According to r2SCAN on HSE06 geometries, the point defect $\mathrm{W_{i}}$ in gallium(III) arsenide (GaAs) (charge +2, spin 1, about C3v symmetry, nucleus: Ga with 4 As at 2.40 to 2.55 Å and 1 W at 2.56 Å, 2.56 Å from the atom with the most spin) (remark: the isotropic part lacks core polarization; in a test radical the isotropic part was over 25% off the all-electron value) has a ⁶⁹Ga isotropic hyperfine coupling of -44.4 MHz and a ⁶⁹Ga anisotropic hyperfine parameter b (A∥ = a + 2b) of -0.86 MHz.

At the DD-PBE0 on HSE06 geometries level, the $\mathrm{Li_{i}}$–$\mathrm{Ca_{Ga}}$ center in gallium(III) nitride (GaN) (charge +1, spin 1/2, about Cs symmetry, nucleus: Ga with 4 N at 1.93 to 1.95 Å, 4.6 Å from the atom with the most spin, mean of 2 alike) (remark: the isotropic part lacks core polarization) shows a ⁶⁹Ga isotropic hyperfine coupling of -6.21 MHz and a ⁶⁹Ga anisotropic hyperfine parameter b (A∥ = a + 2b) of 3.71 MHz.

At the PBEsol on HSE06 geometries level, the $\mathrm{Ti_{Ga}}$–$\mathrm{F_{O}}$ center in β-gallia in C2/m, #12 (charge +1, spin 1/2, on the O site with 3 Ga at a mean 1.91 Å and the Ga site with 6 O at a mean 2.00 Å, about C1 symmetry, nucleus: Ga with 4 O at 1.83 to 1.86 Å, 3.34 Å from the atom with the most spin) (remark: rough, as it's sensitive to the k-mesh; the isotropic part lacks core polarization) shows a ⁶⁹Ga isotropic hyperfine coupling of 9.58 MHz and a ⁶⁹Ga anisotropic hyperfine parameter b (A∥ = a + 2b) of 1.27 MHz.

According to r2SCAN on HSE06 geometries, the point defect $\mathrm{P_{Ga}}$ in gallium(III) phosphide (GaP) (charge +1, spin 1/2, about C3v symmetry, nucleus: Ga with 4 P at 2.36 Å, 5.87 Å from the atom with the most spin, mean of 3 alike) (remark: the isotropic part lacks core polarization; in a test radical the isotropic part was over 25% off the all-electron value) has a ⁶⁹Ga isotropic hyperfine coupling of 40.2 MHz and a ⁶⁹Ga anisotropic hyperfine parameter b (A∥ = a + 2b) of 2.11 MHz.

According to HSE, the point defect $\mathrm{W_{Ga}}$ in IGZO (InGaZnO$_{4}$) in P2/m, #10 (Ga and Zn ordered in rows, charge +2, spin 1/2, about Cs symmetry, nucleus: Ga with 5 O at 1.85 to 2.14 Å, 3.4 Å from the atom with the most spin, mean of 2 alike) (remark: sensitive to the k-mesh; the isotropic part lacks core polarization) has a ⁶⁹Ga isotropic hyperfine coupling of 17.2 MHz and a ⁶⁹Ga anisotropic hyperfine parameter b (A∥ = a + 2b) of 0.77 MHz.

According to PBEsol on HSE06 geometries, the $\mathrm{Ge_{Zr}}$–$\mathrm{Ga_{Zr}}$ center in baddeleyite (zirconium oxide) (charge 0, spin 1/2, about C1 symmetry, nucleus: Ga with 4 O at 1.89 to 1.94 Å, part of the defect, 2.46 Å from the atom with the most spin) (remark: a lower, rearranged state exists; the isotropic part lacks core polarization) has a ⁶⁹Ga isotropic hyperfine coupling of -55.7 MHz and a ⁶⁹Ga anisotropic hyperfine parameter b (A∥ = a + 2b) of -0.93 MHz.

According to r2SCAN on HSE06 geometries, the $\mathrm{La_{Zr}}$–$\mathrm{Ga_{Hf}}$ center in ordered Hf$_{0.5}$Zr$_{0.5}$O$_{2}$ in Pc, #7 (polar orthorhombic phase, Hf and Zr in alternate (001) planes, charge -1, spin 1/2, about C1 symmetry, nucleus: Ga with 5 O at 1.89 to 2.10 Å, part of the defect, 2.69 Å from the atom with the most spin) (remark: this charge is never the stable one; the isotropic part lacks core polarization; in a test radical the isotropic part was over 25% off the all-electron value) has a ⁶⁹Ga isotropic hyperfine coupling of -28.3 MHz and a ⁶⁹Ga anisotropic hyperfine parameter b (A∥ = a + 2b) of 0.47 MHz.

At the PBEsol on HSE06 geometries level, the $\mathrm{Cu_{i}}$–$\mathrm{Ga_{Si}}$ center in alpha-quartz silicon dioxide (charge -1, spin 1/2, about C1 symmetry, nucleus: Ga with 4 O at 1.77 to 1.85 Å, part of the defect, 2.82 Å from the atom with the most spin) (remark: this charge is never the stable one; the isotropic part lacks core polarization) shows a ⁶⁹Ga isotropic hyperfine coupling of 20.5 MHz and a ⁶⁹Ga anisotropic hyperfine parameter b (A∥ = a + 2b) of 0.28 MHz.